Computed values

combined attack of HF and H3O⁺ on an AlF2(H2O)-OAl(OH)2(H2O) cluster representing Al2O3 with Al–O bond rupture in aqueous medium, 3 further explicit waters, etchant at 1 mol/L, its parts already together, a path on which the metal first binds the new group by ωB97M-V/SMD//B3LYP-D4 (remark: this method missed its lab check; includes the metal's uptake of water; the metal may hold too few waters; forms with a further bridge, which can be much lower, were left out) => reactant complex (RC) electronic energy relative to infinitely separated reactants -172.2 kJ mol⁻¹, electronic energy of TS1 (Al–F bond formation) relative to the isolated reactants -148.8 kJ mol⁻¹, electronic energy of the intermediate (bond intact, new non-water ligand on the metal) relative to separated reactants -201.9 kJ mol⁻¹, ΔE(TS2, Al–O cleavage) relative to separated reactants -154.3 kJ mol⁻¹, electronic energy of the product complex relative to the isolated reactants -172.2 kJ mol⁻¹
monoclinic HfO2 (P21/c), Nb on Hf's site next to a vacancy of O, charge -1, spin 1, on the O site with 4 Hf at a mean 2.20 Å, about C1 symmetry, nucleus: Nb with 6 O at 2.12 to 2.26 Å, part of the defect and with the most spin by PBEsol on HSE06 geometries (remark: not checked against measurements) => C_Q(⁹³Nb) -26.9 MHz
ZnSe, Se-on-Zn antisite defect (Se_Zn), net spin 1 μB at charge +1 and 0 μB at charge 0 by HSE06 (remark: from an extrapolated curve; such barriers missed their lab check, and real ones can be far lower) => classical activation energy for electron capture at charge +1, from the CC diagram 0.58 eV
monoclinic ZrO2 (P21/c), Cl on O's site next to La on Zr's site, charge -1, spin 1/2, on the O site with 3 Zr at a mean 2.09 Å, about C1 symmetry, nucleus: Zr with 7 O at 2.06 to 2.30 Å, 3.09 Å from the atom with the most spin by PBEsol on HSE06 geometries => net spin within the atom's Voronoi cell 0.169 electrons
reactant complex of the gas-phase protolysis Cu(iPr-amd) + HN(CH3)2 → Cu(N(CH3)2) + HiPr-amd, singlet; HiPr-amd: N,N'-diisopropylacetamidine, iPr-amd: N,N'-diisopropylacetamidinate by r2SCAN-D4//ωB97X-D3(BJ) (remark: not checked against measurements) => enthalpy change from the free reactants at 298 K -149.3 kJ mol⁻¹
amorphous mixed oxide of indium, gallium and zinc in the atomic proportions 1:2:1, In atom (bonded to 6 O; 2.63 Å from the defect) at an O vacancy with one H 3.5 Å away (charge -1; as H on metal; the missing O was bonded to 1 In and 2 Ga; the metals nearest to the vacant site are In at 1.5 Å, Ga at 1.7 Å, In at 2.6 Å, Ga at 2.9 Å and Ga at 3.2 Å) by LAK on r2SCAN geometries (remark: such values missed their lab check, which had only other elements; a learned potential made the glass; metals trap two of the electrons, and in HSE06 such forms are almost never as stable as charge +1; the sign means little, as η is near 1) => ¹¹⁵In NMR quadrupolar coupling parameter C_Q 240 MHz
wurtzite GaN (P63mc), Cd on Ga's site next to Fe on Ga's site, charge -1, spin 5/2, about Cs symmetry, nucleus: Fe with 4 N at 1.90 to 1.99 Å, part of the defect and with the most spin by DD-PBE0 on HSE06 geometries (remark: transition-metal guests' couplings missed their lab check; the orbital term is left out, and may be large) => isotropic component of the ⁵⁷Fe A tensor -14.4 MHz, axial component T of the ⁵⁷Fe hyperfine tensor (A∥ = a_iso + 2T) -0.22 MHz
HfZrO4 (Pc, #7), Sc-on-Hf substitution adjacent to an O vacancy (Sc_Hf–V_O), polar orthorhombic phase, Hf and Zr in alternate (001) planes, charge 0, spin 1/2, on the O site with 2 Hf and 1 Zr at a mean 2.11 Å, about C1 symmetry by r2SCAN on HSE06 geometries => total spin population on the Hf atoms 0.16 electrons, total spin population on the O atoms 0.35 electrons, total spin population on the Sc atoms 0.20 electrons, total spin population on the Zr atoms 0.29 electrons
reaction Rh(MeCp)(chd)* → Rh(cyclo[CH2CHCHCHCHCH])(MeCp)* + H* on Rh(100), chd: 1,3-cyclohexadiene by harmonic transition-state theory on optB88-vdW//rev-vdW-DF2 (remark: the same calculation in rev-vdW-DF2 missed its lab check on barriers; a lower path, on which other bonds change too, may exist) => log10 of the reactive uptake coefficient per gas-surface collision at T = 300 °C 0.0
reaction Ta(cyclo[CCHCHCHCH])(Cp)* → Ta(Cp)* + cyclo[CCHCHCHCH]* on N-terminated ε-TaN(10-11) by harmonic transition-state theory on rev-vdW-DF2 (remark: this method missed its lab check on barriers; an adsorbate's ring lies on the surface, and has nearly left its metal; a much lower path may exist) => base-10 logarithm of the forward reaction rate constant in s⁻¹ at 200 °C -4.4, base-10 logarithm of the forward reaction rate constant in s⁻¹ at 300 °C -1.2, base-10 logarithm of the forward reaction rate constant in s⁻¹ at 400 °C 1.1
Si–Si bond-breaking reaction of HF2⁻ with SiH3-SiH3, a cluster model for silicon, in water, 2 further explicit waters, etchant at 1 mol/L, associative path by PBE0-D3(BJ)/SMD//B3LYP-D4 (remark: this method missed its lab check) => G(reactant complex) − G(separated reactants) at 25 °C 30.1 kJ mol⁻¹, G(TS1) − G(separated reactants) for Si–F formation at 25 °C 69.6 kJ mol⁻¹, ΔG for forming the first intermediate, an adduct, from the separate reactants at 25 °C 64.0 kJ mol⁻¹, ΔG(separated reactants → Int2) at 25 °C, with the bond cleaved and a new substituent on the central atom 101.1 kJ mol⁻¹, Gibbs free energy at 25 °C of the 3rd activated complex (Si-F bond making plus 3 hydrogen transfers) minus that of the isolated reactants 102.0 kJ mol⁻¹, G(product complex) − G(separated reactants) at 25 °C -54.7 kJ mol⁻¹
cubic BAs, interstitial Ar atom (Ar_i), in the lowest form on its migration path by HSE06 (remark: not checked against measurements) => lowest eigenvalue of the elastic dipole tensor in charge state 0 (positive for lattice expansion) 9.5 eV, P_2 (q = 0), elastic dipole tensor eigenvalue with P_1 ≤ P_2 ≤ P_3 (positive for expansion) 11.0 eV, largest eigenvalue of the defect force-dipole tensor at charge 0 (positive when the defect expands the lattice) 49.7 eV
cubic Sc2O3, K-on-Sc substitution (K_Sc), on the 8a site with 6 O neighbours at a mean 2.12 Å by r2SCAN with HSE06 band edges (remark: a further charge may be stable) => q_max (stable charge states) 0.00 e, lowest value of q among the stable charge states -2 e
AlN, Hf-on-Al substitution adjacent to a S-on-N substitution (Hf_Al–S_N), charge 0, spin 1, about C3v symmetry, nucleus: Al with 4 N at 1.84 to 1.91 Å, 3.2 Å from the atom with the most spin, mean of 6 alike by PBEsol on HSE06 geometries (remark: the isotropic part lacks core polarization) => a_iso(²⁷Al) 3.81 MHz, ²⁷Al anisotropic hyperfine constant b (A∥ = a + 2b) -0.65 MHz
Nb_3 cluster supported on a MoSe2 monolayer, lowest form found, unreacted with the surface by rev-vdW-DF2 (remark: the same calculation in r2SCAN+rVV10 missed its lab check; the program warned about an electronic state) => energy gain per atom on clustering of isolated adatoms (positive if clustering is favourable) 1.91 eV, excess energy per atom relative to the bulk metal 2.99 eV, E_b = (E_slab + n E_atom − E_cluster/slab)/n 4.36 eV
Ge-Ge bond cleavage by HF in the germanium cluster model GeH2(GeH3)-GeH3 in water, no further explicit waters, etchant at 1 mol/L, direct path with no adduct by DLPNO-CCSD(T)/CBS//B3LYP-D4 plus ωB97M-V/SMD solvation (remark: this method missed its lab check; ωB97M-V's barriers for Ge and SiGe are far above those from measured etch rates) => Gibbs free energy barrier at 25 °C (largest rise from the reactants or any preceding minimum) 208.9 kJ mol⁻¹, log10 of the reaction rate per bond in 1/s from the Eyring equation at 25 °C with 1 M etchant -23.8
reaction Ru(acac)3* → Ru(CH3C(O)CC(CH3)O)(acac)2* + H* on Al-terminated RuAl(100) precovered with 1.9 CH3CH(CH2)CH3 per nm², 1.61 nm² cell, acac: acetylacetonate by harmonic transition-state theory on RPBE//rev-vdW-DF2 (remark: any barrier to entering the layer is left out; may be too fast, as any rise to the separated fragments isn't counted) => log10 of the probability of reaction per impinging gas molecule at 300 °C, provided the layer does not block it -28.6
amorphous InGaZnO4 with an amorphous SiO2 overlayer (model #2), O atom (bonded to 1 Al at 1.76 Å and 2 Zn at 1.91 to 1.95 Å; bonded to the added Al; 5.5 Å into the amorphous InGaZnO4 from the other interface) at Al on Ga's site with added H (charge +1; 6.3 Å into the amorphous InGaZnO4 from the interface) in a stack by HSE06 (remark: one small model of the interface; includes a wider rearrangement of the stack) => ground-state O partial charge from intrinsic atomic orbitals -1.13 e
oxygen vacancy near the a-Al2O3/β-Ga2O3(-201) interface, 3.1 Å into the amorphous Al2O3 from interface 1, at a site bonded to 3 Al by HSE06 (remark: one site in one model; a lower structure may be missing; this method missed its lab check) => disproportionation energy U_eff for 2 D^q → D^(q+1) + D^(q−1), q = +1 -0.87 eV
lone iron adatom on a hexagonal BN monolayer by transition-state theory on HSE06//r2SCAN+rVV10 with r2SCAN+rVV10's prefactor (remark: the same calculation in r2SCAN+rVV10 missed its lab check on barriers; it may desorb before it hops; only a scale, as the barrier is under 3 kT) => adatom hop rate per path along the easy diffusion direction at 250 °C 1.2e+11 s⁻¹, adatom hop rate per path along the easy diffusion direction at 400 °C 2.1e+11 s⁻¹
decomposition of surface-bound SiH2I2 to surface-bound SiHI2 and H on Si-terminated IrSi(011) (b < a < c) bearing an F precoverage of 5.1 per nm², 1.57 nm² cell by RPBE//rev-vdW-DF2 (remark: it may split as it lands; the saddle is mainly another motion than the bond's breaking; the reactant is unbound in this method, so this means little) => intrinsic activation energy of the surface step, from the adsorbed reactant 0.02 eV
amorphous-phase Ga2O3, Ga atom (bonded to 4 O; 3.68 Å from the defect) at interstitial H (charge -1; as H on metal; nearest metals Ga at 1.5 Å, Ga at 2.2 Å, Ga at 2.7 Å, Ga at 2.8 Å and Ga at 2.9 Å) by r2SCAN (remark: not checked against measurements; a learned potential made the glass; usually not the lowest form at this charge; without the cell's charged background, about 0.2 eV higher per unit of positive charge; with the core hole its sign may differ) => initial-state Ga 1s core-level shift (CLS) from the mean Ga binding energy in the defect-free film 0.16 eV, defect-induced initial-state shift in the Ga 1s binding energy of the same atom 0.07 eV
amorphous mixed oxide of indium, gallium and zinc in the atomic proportions 2:1:3, O atom (bonded to 3 In and 1 Zn; 3.96 Å from the defect) at interstitial H (charge +1; as a hydroxyl; nearest metals Zn at 2.4 Å, In at 2.5 Å, Zn at 2.7 Å, In at 2.7 Å and Ga at 3.0 Å) by LAK on r2SCAN geometries (remark: such values missed their lab check; a learned potential made the glass; includes a lasting rearrangement of the glass; the sign means little, as η is near 1) => oxygen-17 quadrupolar coupling C_Q 2.29 MHz
reaction Ru(EtCp)(dmpd)* → Ru(dmpd)* + (EtCp)* on Ru(10-15) precovered with 5.9 NH per nm², 1.69 nm² cell, dmpd: 2,4-dimethylpentadienyl by r2SCAN+rVV10//rev-vdW-DF2 (remark: the same calculation in rev-vdW-DF2 missed its lab check on clean surfaces' barriers; the layer rearranges into a higher form than its reference, and a lower one may exist; the barrier may be far too high, as the path may not begin at the reactant's lowest pose; the saddle has no imaginary mode on a rigid slab; the search may have missed a lower arrangement of the layer) => intrinsic activation energy of the surface step, from the adsorbed reactant 0.41 eV